Simulation summary

[DFT (r2SCAN)] A15 Ta₃Sn: elongation of the equilibrium shape = 1, flatness of the equilibrium shape = 1, mean surface energy of the equilibrium shape = 2.05 J/m², formation energy of a 5 nm particle = 0.213 eV per atom, sphericity of the equilibrium shape = 0.96
[DFT (r2SCAN)] NiPtSi₂ (space group #11): elongation of the equilibrium shape = 1.15, flatness of the equilibrium shape = 1.08, share of the equilibrium shape on its main form of face = 15.8 %, mean surface energy of the equilibrium shape = 1.55 J/m², formation energy of a 5 nm particle = -0.424 eV per atom, sphericity of the equilibrium shape = 0.95
[DFT (r2SCAN)] Ba₃InCrO₆ (space group #167): elongation of the equilibrium shape = 1.12, flatness of the equilibrium shape = 1, share of the equilibrium shape on its main form of face = 43 %, mean surface energy of the equilibrium shape = 0.968 J/m², formation energy of a 5 nm particle = -2.486 eV per atom, sphericity of the equilibrium shape = 0.95
[DFT (r2SCAN)] ZrMnFe (space group #38): elongation of the equilibrium shape = 1.01, flatness of the equilibrium shape = 1.04, mean surface energy of the equilibrium shape = 2.12 J/m², formation energy of a 5 nm particle = 0.114 eV per atom, sphericity of the equilibrium shape = 0.97
[DFT (r2SCAN)] HfTiCu (space group #129): elongation of the equilibrium shape = 1, flatness of the equilibrium shape = 1.087, share of the equilibrium shape on its main form of face = 41 %, mean surface energy of the equilibrium shape = 2.07 J/m², formation energy of a 5 nm particle = 0.148 eV per atom, sphericity of the equilibrium shape = 0.96
[DFT (r2SCAN)] Zr₅Sn₃N (space group #193): elongation of the equilibrium shape = 1, flatness of the equilibrium shape = 1.05, share of the equilibrium shape on its main form of face = 43.4 %, mean surface energy of the equilibrium shape = 1.50 J/m², formation energy of a 5 nm particle = -0.718 eV per atom, sphericity of the equilibrium shape = 0.96
[DFT (r2SCAN)] calcio-olivine (Ca₂SiO₄): elongation of the equilibrium shape = 1.07, flatness of the equilibrium shape = 1.07, share of the equilibrium shape on its main form of face = 27 %, mean surface energy of the equilibrium shape = 1.17 J/m², formation energy of a 5 nm particle = -3.201 eV per atom, sphericity of the equilibrium shape = 0.95
[r²SCAN+rVV10] Y₃SbTe₂ (space group #139): elongation of the equilibrium shape = 1, flatness of the equilibrium shape = 1.204, share of the equilibrium shape on its main form of face = 62 %, mean surface energy of the equilibrium shape = 0.58 J/m², formation energy of a 5 nm particle = -1.378 eV per atom
[r²SCAN+rVV10] Tl2MnGeTe4 (space group I-42m): elongation of the equilibrium shape = 1.816, flatness of the equilibrium shape = 1, share of the equilibrium shape on its main form of face = 32 %, mean surface energy of the equilibrium shape = 0.37 J/m², formation energy of a 5 nm particle = -0.243 eV per atom, sphericity of the equilibrium shape = 0.92
[DFT (r2SCAN)] Nd5AsSe5 (space group C2/m): elongation of the equilibrium shape = 1.02, flatness of the equilibrium shape = 1.083, share of the equilibrium shape on its main form of face = 35 %, mean surface energy of the equilibrium shape = 0.55 J/m², formation energy of a 5 nm particle = -1.980 eV per atom, sphericity of the equilibrium shape = 0.82
[DFT (r2SCAN)] Nb₃Be₃B (space group #44): elongation of the equilibrium shape = 1.02, flatness of the equilibrium shape = 1, share of the equilibrium shape on its main form of face = 34 %, mean surface energy of the equilibrium shape = 2.94 J/m², formation energy of a 5 nm particle = -0.120 eV per atom, sphericity of the equilibrium shape = 0.96
[r²SCAN+rVV10] Nd₅ErS₈ (space group #82): elongation of the equilibrium shape = 1, flatness of the equilibrium shape = 1.045, mean surface energy of the equilibrium shape = 0.89 J/m², formation energy of a 5 nm particle = -2.202 eV per atom, sphericity of the equilibrium shape = 0.97
[DFT (r2SCAN)] FeCo5Ga2 (space group I4/mmm): elongation of the equilibrium shape = 1, flatness of the equilibrium shape = 1, mean surface energy of the equilibrium shape = 1.999 J/m², formation energy of a 5 nm particle = 0.052 eV per atom, sphericity of the equilibrium shape = 0.94
[DFT (r2SCAN)] Zr8O3N2 (space group C2/m): elongation of the equilibrium shape = 1.02, flatness of the equilibrium shape = 1.087, share of the equilibrium shape on its main form of face = 19 %, mean surface energy of the equilibrium shape = 1.79 J/m², formation energy of a 5 nm particle = -1.722 eV per atom, sphericity of the equilibrium shape = 0.95
[r²SCAN+rVV10] BiSc8S4 (space group I4/m): elongation of the equilibrium shape = 1.19, flatness of the equilibrium shape = 1, share of the equilibrium shape on its main form of face = 40 %, mean surface energy of the equilibrium shape = 1.02 J/m², formation energy of a 5 nm particle = -1.201 eV per atom, sphericity of the equilibrium shape = 0.93
[DFT (r2SCAN)] Sc₅Se₇ (space group #12): elongation of the equilibrium shape = 1.01, flatness of the equilibrium shape = 1.32, share of the equilibrium shape on its main form of face = 51 %, mean surface energy of the equilibrium shape = 0.489 J/m², formation energy of a 5 nm particle = -1.804 eV per atom, sphericity of the equilibrium shape = 0.85
[DFT (r2SCAN)] X2-Sc₂SiO₅ (space group #15): elongation of the equilibrium shape = 1.24, flatness of the equilibrium shape = 1.05, share of the equilibrium shape on its main form of face = 24 %, mean surface energy of the equilibrium shape = 1.19 J/m², formation energy of a 5 nm particle = -3.442 eV per atom, sphericity of the equilibrium shape = 0.92
[r²SCAN+rVV10] Ag₂CdSnS₄ (space group #6): elongation of the equilibrium shape = 1.08, flatness of the equilibrium shape = 1.213, share of the equilibrium shape on its main form of face = 15 %, mean surface energy of the equilibrium shape = 0.46 J/m², formation energy of a 5 nm particle = -0.282 eV per atom, sphericity of the equilibrium shape = 0.94
[DFT (r2SCAN)] FeNiSi (space group #62): elongation of the equilibrium shape = 1.017, flatness of the equilibrium shape = 1.05, share of the equilibrium shape on its main form of face = 30 %, mean surface energy of the equilibrium shape = 2.03 J/m², formation energy of a 5 nm particle = -0.172 eV per atom, sphericity of the equilibrium shape = 0.95
[DFT (r2SCAN)] LuHfN₂ (space group #166): elongation of the equilibrium shape = 1, flatness of the equilibrium shape = 1, share of the equilibrium shape on its main form of face = 99 %, mean surface energy of the equilibrium shape = 1.529 J/m², formation energy of a 5 nm particle = -1.853 eV per atom, sphericity of the equilibrium shape = 0.81
[DFT (r2SCAN)] Mn₃Fe₃Ga₂ (space group #47): elongation of the equilibrium shape = 1, flatness of the equilibrium shape = 1.02, mean surface energy of the equilibrium shape = 1.808 J/m², formation energy of a 5 nm particle = 0.074 eV per atom, sphericity of the equilibrium shape = 0.94
[DFT (r2SCAN)] SrSn₂P₂ (space group #166): elongation of the equilibrium shape = 1, flatness of the equilibrium shape = 2, share of the equilibrium shape on its main form of face = 50 %, mean surface energy of the equilibrium shape = 0.27 J/m², formation energy of a 5 nm particle = -0.531 eV per atom, sphericity of the equilibrium shape = 0.78
[r²SCAN+rVV10] La2(CN2)NCl (space group Cmmm): elongation of the equilibrium shape = 1.37, flatness of the equilibrium shape = 1.284, share of the equilibrium shape on its main form of face = 60 %, mean surface energy of the equilibrium shape = 0.80 J/m², formation energy of a 5 nm particle = -1.515 eV per atom, sphericity of the equilibrium shape = 0.84
[r²SCAN+rVV10] Ag₃BiTe₄ (space group #12): elongation of the equilibrium shape = 1.03, flatness of the equilibrium shape = 1.07, share of the equilibrium shape on its main form of face = 35 %, mean surface energy of the equilibrium shape = 0.464 J/m², formation energy of a 5 nm particle = 0.013 eV per atom, sphericity of the equilibrium shape = 0.94
[DFT (r2SCAN)] RaAg₂S₂ (space group #141) (remark: with most of the surface rearranged): elongation of the equilibrium shape = 1.2, flatness of the equilibrium shape = 1, share of the equilibrium shape on its main form of face = 44 %, mean surface energy of the equilibrium shape = 0.39 J/m², formation energy of a 5 nm particle = -0.923 eV per atom, sphericity of the equilibrium shape = 0.92
[DFT (r2SCAN)] TmCoSi₃ (space group #65): elongation of the equilibrium shape = 1.29, flatness of the equilibrium shape = 1.009, share of the equilibrium shape on its main form of face = 34 %, mean surface energy of the equilibrium shape = 1.67 J/m², formation energy of a 5 nm particle = -0.415 eV per atom, sphericity of the equilibrium shape = 0.94
[DFT (r2SCAN)] Ta₂OsB₂ (space group #128): elongation of the equilibrium shape = 1, flatness of the equilibrium shape = 1.02, share of the equilibrium shape on its main form of face = 45 %, mean surface energy of the equilibrium shape = 2.973 J/m², formation energy of a 5 nm particle = -0.430 eV per atom, sphericity of the equilibrium shape = 0.95
[r²SCAN+U] wolframite-type MnMoO₄: elongation of the equilibrium shape = 1.13, flatness of the equilibrium shape = 1.41, share of the equilibrium shape on its main form of face = 26 %, mean surface energy of the equilibrium shape = 0.65 J/m², formation energy of a 5 nm particle = -2.006 eV per atom, sphericity of the equilibrium shape = 0.90
[DFT (r2SCAN)] Ca₃NdMn₄O₁₂ (space group #6): elongation of the equilibrium shape = 1.06, flatness of the equilibrium shape = 1.007, mean surface energy of the equilibrium shape = 1.38 J/m², formation energy of a 5 nm particle = -2.608 eV per atom, sphericity of the equilibrium shape = 0.95
[r²SCAN+rVV10] Ge₂SbTe₄ (space group #12): elongation of the equilibrium shape = 1.07, flatness of the equilibrium shape = 1.332, share of the equilibrium shape on its main form of face = 30 %, mean surface energy of the equilibrium shape = 0.30 J/m², formation energy of a 5 nm particle = 0.064 eV per atom, sphericity of the equilibrium shape = 0.91
[DFT (r2SCAN)] KZnGaF6 (space group P312): elongation of the equilibrium shape = 1, flatness of the equilibrium shape = 1.4, share of the equilibrium shape on its main form of face = 47 %, mean surface energy of the equilibrium shape = 0.42 J/m², formation energy of a 5 nm particle = -2.829 eV per atom, sphericity of the equilibrium shape = 0.93
[r²SCAN+rVV10] Sc₃Sb₂Te (space group #71): elongation of the equilibrium shape = 1.01, flatness of the equilibrium shape = 1, mean surface energy of the equilibrium shape = 0.691 J/m², formation energy of a 5 nm particle = -1.066 eV per atom, sphericity of the equilibrium shape = 0.82